First-principles data

HfLuB4 (Pmmm)
functional: hybrid DFT (HSE06)
near-Fermi-level density of states (DOS, window half-width ≈ 0.2 eV): 0.151 states/eV per atom

Zr2TaSiC4 (P3m1)
functional: DFT (PBEsol)
near-Fermi-level density of states (DOS, window half-width ≈ 0.2 eV): 0.385 states/eV per atom
Hill-averaged shear modulus G_H: 50.62 GPa
polycrystalline Young's modulus (Hill): 138.2 GPa
C11: 258.1 GPa
C12: 115.5 GPa
C13: 122.0 GPa